With MACE-MPA-0 (machine-learned potential), we obtain for ordered Sc0.4In0.4Al0.2N (R3m) a volume of 12 Å³/atom.
Experimentally, unstrained GeS (Pnma) has a band gap of 1.6 eV. With HSE06, we obtain for GeS (Fm-3m) (on the lattice of GeSe) a calculated band gap of 0.6 eV.
With rVV10, we obtain for AuH4CoO4 (P-1) a net moment of 0.2 μB/atom.
With PBE+D3(BJ), we obtain for Mg2PbI6 (R3m) a density of 5.212 g/cm³, a mean distance to the nearest neighbour of 3.027 Å, a lattice constant a of 4.228 Å, a lattice constant c of 62.79 Å and a mean distance from the Mg site to its 6 nearest neighbours of 2.940 Å.
With HSE06@PBE, we obtain for ordered Ge0.5Si0.5O2 (P63mc) a calculated smallest direct gap of 5.946 eV.
Calculations on AlMoCo2 (Cmmm) with PBEsol yield a density of 8.267 g/cm³, a mean distance to the nearest neighbour of 2.531 Å, a lattice constant a of 5.462 Å, a lattice constant b of 6.664 Å, a lattice constant c of 2.658 Å and a mean distance from the Al site to its 12 nearest neighbours of 2.585 Å.
With EAM (force field), we obtain for Ni3Pd (P4/mmm) an elastic constant C44 of 87.89 GPa, a Poisson's ratio (Hill average) of 0.328, a longitudinal speed of sound in a polycrystal of 4.909 km/s, a transverse speed of sound in a polycrystal of 2.482 km/s and an elastic Debye temperature of 361.8 K.
As measured, CsSnI3 (Pm-3m) has a = 6.219 Å (α, cubic perovskite, high-temperature phase, stable above 426 K). Calculations on cubic cesium tin iodide with PBEsol yield a density of 4.498 g/cm³, a mean distance to the nearest neighbour of 3.334 Å, a lattice constant a of 6.157 Å and a mean distance from the Sn site to its 6 nearest neighbours of 3.079 Å.
Calculations on ordered Zn0.5Cd0.5Fe2O4 (F-43m) with PBEsol (remark: not the ground state) yield a density of states within about 0.4 eV of the Fermi level of 0.923 states/eV per atom, a spin polarisation near the Fermi level of -10.11 % and a largest spin moment on one atom of 3.502 μB.
Calculations on Nb3Mo2C2N3 (Amm2) with PBE yield a density of states within about 0.2 eV of the Fermi level of 0.169 states/eV per atom.
Calculations on TiZr2O6 (Immm) with PBEsol yield a calculated band gap of 1.7 eV.
With PBEsol, we obtain for ordered Ge0.4Si0.6 (C2/m) ((001)-plane biaxial strain: +1%) a volume of 21 Å³/atom.
Calculations on Pd4LaBaAs4 (C2/m) with SevenNet-l3i5 (machine-learned potential) (remark: without LO-TO splitting) yield a top optical phonon of 197 cm-1.
With PBE, we obtain for TiSnCa2O6 (Pmm2) an elastic Debye temperature of 343.3 K.
With PBEsol, we obtain for Hg2PbSTe2 (P3m1) a volume of 34 Å³/atom.
With MACE-MPA-0+D3(BJ) (machine-learned potential), we obtain for ZrCaO2I2 (P4mm) (under an applied pressure of 1 GPa) a volume of 21 Å³/atom.